DFT results

Compound  Theory  net change in energy since the start [eV]
Si: the Si(001) surface with 2 B, 1 P and 2 H added, and 2 Si removed, structure e93d5c  Ours   (PBEsol)  1.73